Calculated properties

* amorphous Ga2O3, O atom (neighbours Ga at 1.78 Å (which has 4 O), Ga at 1.78 Å (4 O); 3.63 Å from the defect) at an O vacancy (charge 0; the missing O was bonded to 3 Ga; nearest metals Ga at 1.3 Å, Ga at 1.7 Å, Ga at 2.4 Å, Ga at 3.3 Å and Ga at 3.7 Å): r2SCAN with half a core hole (remark: such values missed their lab check; a learned potential made the glass) shift of the onset of the O K-edge absorption (relative to the same atom without the defect) -1.01 eV, shift of the centroid of the O K-edge absorption (relative to the same atom without the defect) -0.12 eV
* amorphous indium gallium zinc oxide with an atomic ratio of In:Ga:Zn = 10:1:1, O atom (neighbours Zn at 1.98 Å (which has 5 O), In at 2.19 Å (5 O), In at 2.24 Å (6 O), In at 2.37 Å (6 O); 2.38 Å from the defect) at an O vacancy (charge +2; the missing O was bonded to 2 In and 1 Zn; nearest metals In at 2.1 Å, Zn at 2.2 Å, In at 2.6 Å, In at 3.3 Å and In at 3.4 Å): LAK with a full core hole on r2SCAN geometries (remark: such values missed their lab check; a learned potential made the glass) shift of the onset of the O K-edge absorption (relative to the same atom without the defect) 0.13 eV, shift of the centroid of the O K-edge absorption (relative to the same atom without the defect) -0.33 eV
* low-density a-InGaZnO4 model with ρ = 4.75 g·cm⁻³, O atom (of a hydroxyl; neighbours In at 2.12 Å (which has 5 O), In at 2.40 Å (5 O); H at 0.979 Å; 0.98 Å from the defect) at interstitial H (charge +1; as a hydroxyl; nearest metals In at 2.6 Å, In at 2.6 Å, In at 3.0 Å, Ga at 3.0 Å and Zn at 3.3 Å): LAK with a full core hole on r2SCAN geometries (remark: such values missed their lab check; a learned potential made the glass) shift of the onset of the O K-edge absorption (relative to the same atom without the defect) 1.78 eV, shift of the centroid of the O K-edge absorption (relative to the same atom without the defect) 0.70 eV
* amorphous indium gallium zinc oxide with an atomic ratio of In:Ga:Zn = 1:1:4, O atom (of a hydroxyl; neighbours Zn at 2.16 Å (which has 5 O), In at 2.20 Å (6 O), In at 2.26 Å (6 O); H at 0.977 Å; 0.98 Å from the defect) at interstitial H (charge +1; as a hydroxyl; nearest metals Zn at 2.5 Å, Zn at 2.5 Å, In at 2.6 Å, Zn at 2.7 Å and In at 2.7 Å): r2SCAN with half a core hole (remark: such values missed their lab check; a learned potential made the glass; includes a lasting rearrangement of the glass) shift of the onset of the O K-edge absorption (relative to the same atom without the defect) 1.89 eV, shift of the centroid of the O K-edge absorption (relative to the same atom without the defect) 1.54 eV
* amorphous indium gallium zinc oxide with an atomic ratio of In:Ga:Zn = 1:2:1, O atom (neighbours Ga at 1.85 Å (which has 4 O), Ga at 1.85 Å (4 O), Ga at 2.04 Å (6 O); 2.68 Å from the defect) at an O vacancy (charge +2; the missing O was bonded to 2 In and 1 Ga; nearest metals In at 2.4 Å, Ga at 2.6 Å, Ga at 2.8 Å, In at 3.0 Å and Ga at 3.2 Å): r2SCAN with half a core hole (remark: such values missed their lab check; a learned potential made the glass) shift of the onset of the O K-edge absorption (relative to the same atom without the defect) 0.11 eV, shift of the centroid of the O K-edge absorption (relative to the same atom without the defect) -0.11 eV
* amorphous indium gallium zinc oxide with an atomic ratio of In:Ga:Zn = 3:1:2, O atom (neighbours Zn at 1.97 Å (which has 4 O), Zn at 2.02 Å (4 O), In at 2.08 Å (5 O), Zn at 2.10 Å (5 O); 2.47 Å from the defect) at an O vacancy (charge +2; the missing O was bonded to 2 In and 2 Zn; nearest metals Zn at 2.1 Å, In at 2.4 Å, In at 2.5 Å, Zn at 2.5 Å and In at 3.2 Å): r2SCAN with a full core hole (remark: such values missed their lab check; a learned potential made the glass) shift of the onset of the O K-edge absorption (relative to the same atom without the defect) 0.20 eV, shift of the centroid of the O K-edge absorption (relative to the same atom without the defect) -0.08 eV
* a-In2O3, O atom (of a hydroxyl; neighbours In at 2.18 Å (which has 6 O), In at 2.18 Å (5 O), In at 2.57 Å (6 O); H at 0.970 Å; 0.97 Å from the defect) at interstitial H (charge +1; as a hydroxyl; nearest metals In at 2.6 Å, In at 2.6 Å, In at 2.8 Å, In at 2.8 Å and In at 3.5 Å): LAK with a full core hole on r2SCAN geometries (remark: such values missed their lab check; a learned potential made the glass) shift of the onset of the O K-edge absorption (relative to the same atom without the defect) 2.39 eV, shift of the centroid of the O K-edge absorption (relative to the same atom without the defect) 0.65 eV
* amorphous In-Zn-O with In:Zn = 1:3, O atom (neighbours Zn at 1.93 Å (which has 4 O), Zn at 2.08 Å (4 O), In at 2.13 Å (4 O), In at 2.48 Å (6 O); 1.81 Å from the defect) at an O vacancy (charge +2; the missing O was bonded to 4 In; nearest metals In at 2.2 Å, In at 2.5 Å, In at 2.6 Å, In at 2.6 Å and Zn at 2.9 Å): r2SCAN with a full core hole (remark: such values missed their lab check; a learned potential made the glass) shift of the onset of the O K-edge absorption (relative to the same atom without the defect) -0.06 eV, shift of the centroid of the O K-edge absorption (relative to the same atom without the defect) -0.25 eV
* amorphous In-Ga-Zn oxide (In:Ga:Zn = 5:1:3), O atom (of a hydroxyl; neighbours In at 2.16 Å (which has 6 O), In at 2.17 Å (6 O), In at 2.38 Å (5 O); H at 1.003 Å; 1.0 Å from the defect) at interstitial H (charge +1; as a hydroxyl; nearest metals Zn at 2.4 Å, In at 2.7 Å, In at 2.9 Å, In at 2.9 Å and In at 2.9 Å): r2SCAN with half a core hole (remark: such values missed their lab check; a learned potential made the glass; includes a lasting rearrangement of the glass) shift of the onset of the O K-edge absorption (relative to the same atom without the defect) 1.83 eV, shift of the centroid of the O K-edge absorption (relative to the same atom without the defect) 1.57 eV
* amorphous indium gallium zinc oxide with an atomic ratio of In:Ga:Zn = 5:1:6, O atom (of a hydroxyl; neighbours Zn at 2.06 Å (which has 4 O), Zn at 2.11 Å (4 O), In at 2.25 Å (6 O); H at 1.001 Å; 1.0 Å from the defect) at interstitial H (charge +1; as a hydroxyl; nearest metals Zn at 2.4 Å, Zn at 2.5 Å, In at 2.5 Å, Zn at 2.5 Å and Ga at 2.6 Å): r2SCAN with half a core hole (remark: such values missed their lab check; a learned potential made the glass) shift of the onset of the O K-edge absorption (relative to the same atom without the defect) 2.17 eV, shift of the centroid of the O K-edge absorption (relative to the same atom without the defect) 1.39 eV
* amorphous indium gallium zinc oxide with an atomic ratio of In:Ga:Zn = 1:3:2, O atom (neighbours Ga at 1.80 Å (which has 4 O), Ga at 1.83 Å (4 O), Ga at 2.34 Å (5 O); 2.99 Å from the defect) at an O vacancy (charge +2; the missing O was bonded to 1 Ga and 2 Zn; nearest metals Zn at 2.4 Å, Zn at 2.6 Å, Ga at 2.8 Å, Ga at 3.4 Å and Ga at 3.4 Å): r2SCAN with half a core hole (remark: such values missed their lab check; a learned potential made the glass) shift of the onset of the O K-edge absorption (relative to the same atom without the defect) -1.20 eV, shift of the centroid of the O K-edge absorption (relative to the same atom without the defect) -0.17 eV
* amorphous In-Ga-Zn oxide (In:Ga:Zn = 1:3:6), O atom (of a hydroxyl; neighbours Ga at 1.89 Å (which has 4 O), Zn at 2.00 Å (4 O); H at 0.969 Å; 0.97 Å from the defect) at interstitial H (charge +1; as a hydroxyl; nearest metals Ga at 2.4 Å, Zn at 2.4 Å, Ga at 2.6 Å, In at 2.9 Å and Ga at 3.1 Å): r2SCAN with half a core hole (remark: such values missed their lab check; a learned potential made the glass) shift of the onset of the O K-edge absorption (relative to the same atom without the defect) 2.58 eV, shift of the centroid of the O K-edge absorption (relative to the same atom without the defect) 1.38 eV
* amorphous indium gallium zinc oxide with an atomic ratio of In:Ga:Zn = 4:2:3, O atom (neighbours Ga at 1.81 Å (which has 4 O), Ga at 1.87 Å (4 O), Ga at 1.91 Å (4 O); 2.42 Å from the defect) at an O vacancy (charge +2; the missing O was bonded to 2 In and 2 Ga; nearest metals Ga at 2.3 Å, In at 2.3 Å, Ga at 2.6 Å, In at 2.6 Å and In at 3.4 Å): r2SCAN with a full core hole (remark: such values missed their lab check; a learned potential made the glass) shift of the onset of the O K-edge absorption (relative to the same atom without the defect) 0.34 eV, shift of the centroid of the O K-edge absorption (relative to the same atom without the defect) -0.09 eV
* amorphous indium gallium zinc oxide with an atomic ratio of In:Ga:Zn = 3:1:1, O atom (of a hydroxyl; neighbours Ga at 2.15 Å (which has 5 O), In at 2.16 Å (5 O); H at 0.967 Å; 0.97 Å from the defect) at interstitial H (charge +1; as a hydroxyl; nearest metals Ga at 2.6 Å, In at 2.6 Å, In at 2.6 Å, In at 3.0 Å and Zn at 3.2 Å): LAK with a full core hole on r2SCAN geometries (remark: such values missed their lab check; a learned potential made the glass) shift of the onset of the O K-edge absorption (relative to the same atom without the defect) 1.12 eV, shift of the centroid of the O K-edge absorption (relative to the same atom without the defect) 0.63 eV
* amorphous In-Ga-O with In:Ga = 1:1, O atom (of a hydroxyl; neighbours In at 2.18 Å (which has 6 O), In at 2.22 Å (6 O), In at 2.38 Å (7 O); H at 0.980 Å; 0.98 Å from the defect) at interstitial H (charge +1; as a hydroxyl; nearest metals In at 2.6 Å, In at 2.7 Å, In at 2.7 Å, In at 3.0 Å and Ga at 3.0 Å): r2SCAN with half a core hole (remark: such values missed their lab check; a learned potential made the glass; includes a lasting rearrangement of the glass) shift of the onset of the O K-edge absorption (relative to the same atom without the defect) 2.14 eV, shift of the centroid of the O K-edge absorption (relative to the same atom without the defect) 1.75 eV
* amorphous In-Zn-O with In:Zn = 1:1, O atom (of a hydroxyl; neighbours In at 2.15 Å (which has 6 O), In at 2.18 Å (6 O), In at 2.54 Å (6 O); H at 0.993 Å; 0.99 Å from the defect) at interstitial H (charge +1; as a hydroxyl; nearest metals In at 2.6 Å, Zn at 2.6 Å, In at 2.7 Å, In at 2.9 Å and In at 3.0 Å): r2SCAN with a full core hole (remark: such values missed their lab check; a learned potential made the glass; includes a lasting rearrangement of the glass) shift of the onset of the O K-edge absorption (relative to the same atom without the defect) 1.91 eV, shift of the centroid of the O K-edge absorption (relative to the same atom without the defect) 1.65 eV
* amorphous indium gallium zinc oxide with an atomic ratio of In:Ga:Zn = 1:1:2, O atom (neighbours Zn at 1.87 Å (which has 4 O), Zn at 1.92 Å (4 O), In at 2.12 Å (5 O); 3.22 Å from the defect) at an O vacancy (charge +2; the missing O was bonded to 1 In, 1 Ga and 2 Zn; nearest metals Zn at 2.4 Å, Zn at 2.4 Å, Ga at 2.6 Å, Zn at 3.3 Å and Ga at 3.4 Å): r2SCAN with a full core hole (remark: such values missed their lab check; a learned potential made the glass; includes a lasting rearrangement of the glass) shift of the onset of the O K-edge absorption (relative to the same atom without the defect) -0.64 eV, shift of the centroid of the O K-edge absorption (relative to the same atom without the defect) -0.18 eV
* amorphous In-Ga-O with In:Ga = 3:1, O atom (of those within 4 Å) whose 1s level changes most at an O vacancy (charge 0): LAK with a full core hole on r2SCAN geometries (remark: such values missed their lab check; a learned potential made the glass; some sites may ionize in a larger cell; some sites aren't minima in HSE06; some sites include a lasting rearrangement of the glass) shift of the onset of the O K-edge absorption (relative to the same atom without the defect, mean over 14 sites) -0.32 eV, shift of the onset of the O K-edge absorption (relative to the same atom without the defect, lowest of 14 sites) -0.92 eV, shift of the onset of the O K-edge absorption (relative to the same atom without the defect, highest of 14 sites) 0.42 eV, scatter (1σ) of the shift of the onset of the O K-edge absorption (over 14 sites) 0.37 eV, shift of the onset of the O K-edge absorption (relative to the same atom without the defect, mean over the 5 sites where it's bonded to 2 In and 1 Ga) -0.30 eV, shift of the onset of the O K-edge absorption (relative to the same atom without the defect, mean over the 4 sites where it's bonded to 3 In) -0.39 eV
* amorphous In-Ga-Zn oxide (In:Ga:Zn = 2:1:1), O atom (of a hydroxyl; neighbours Ga at 1.89 Å (which has 4 O), Zn at 2.04 Å (5 O); H at 1.005 Å; 1.0 Å from the defect) at interstitial H (charge +1; as a hydroxyl; nearest metals Zn at 2.3 Å, Ga at 2.4 Å, Zn at 2.9 Å, Zn at 3.0 Å and In at 3.0 Å): r2SCAN with a full core hole (remark: such values missed their lab check; a learned potential made the glass; the structure isn't a minimum in HSE06) shift of the onset of the O K-edge absorption (relative to the same atom without the defect) 1.46 eV, shift of the centroid of the O K-edge absorption (relative to the same atom without the defect) 1.11 eV